{"compound": "Cu2 I3 Rb1", "space_group": "Pnma, #62", "method": "DD-r²SCANH with spin-orbit coupling", "excess of the least direct gap over the band gap by DD-r2SCANH [eV]": 0.00}
{"compound": "C2 Ta2 Zr1", "space_group": "Immm, #71", "method": "DFT-r2SCAN", "density [g/cm³]": 11.36, "energy above competing phases [meV/atom]": 51, "cohesive energy [eV/atom]": 8.10, "states at Fermi level [per eV per atom]": 0.29}
{"compound": "Hf24MnGe15", "space_group": "Imm2", "method": "DFT-r2SCAN", "calculated band gap [eV]": 0.00}
{"compound": "Ba2 F4 Mo1 O3", "space_group": "Cc, #9", "method": "DD-r²SCANH with spin-orbit coupling", "calculated band gap [eV]": 6.33}
{"compound": "Pr1 S2 Tl1", "space_group": "R-3m, #166", "method": "DFT-r2SCAN", "shear modulus [GPa]": 25, "Young's modulus [GPa]": 63}
{"compound": "Cu1 In5 S8", "space_group": "P-42m, #111", "method": "DFT-r2SCAN", "net magnetic moment [μB/atom]": 0.00}
{"compound": "C2 Hf1 N4", "space_group": "Pbcn, #60", "method": "r²SCAN+rVV10", "density [g/cm³]": 4.08, "energy above competing phases [meV/atom]": 47, "cohesive energy [eV/atom]": 6.54}
{"compound": "Ga1 P1 S2 Se2", "space_group": "P21/c, #14", "method": "r²SCAN+rVV10", "bulk modulus [GPa]": 17}
{"compound": "FeB-type LaCu (101)", "method": "BEEF-vdW, on RPBE's structures", "adsorption energy of COOH by BEEF-vdW [eV]": -1.96, "adsorption energy of COOH less that of HCOO by BEEF-vdW [eV]": 1.59, "adsorption energy of HCOO by BEEF-vdW [eV]": -3.55}
{"compound": "Al1 Bi8 Ni8 Pr7", "space_group": "F-43m, #216", "method": "DFT-r2SCAN", "bulk modulus [GPa]": 78}
{"compound": "Ir1 Mn3", "space_group": "P63/mmc, #194", "method": "DFT-r2SCAN", "volume [Å³/atom]": 14.1}
{"compound": "As1 Fe53", "space_group": "R32, #155", "method": "DFT-r2SCAN", "bulk modulus [GPa]": 156}
{"compound": "Hf1 O16 Sn5 Sr4", "space_group": "Cm, #8", "method": "r²SCANh", "formation energy [eV/atom]": -2.42}
{"compound": "Ca7 Mg1 O48 Pd8 Te8", "space_group": "P-3, #147", "method": "r²SCANh", "volume [Å³/atom]": 12.6}
{"compound": "Y6As5Se", "space_group": "C2/m", "method": "DFT-r2SCAN", "shear modulus [GPa]": 58, "Young's modulus [GPa]": 141}
{"compound": "N3 Y1 Zr2 (10-1)", "space_group": "C2/m, #12", "method": "DFT-r2SCAN", "remark": "on (10−1), C next to Zr, H to N", "energy of CH4's fragments side by side in r2SCAN [eV]": 0.62}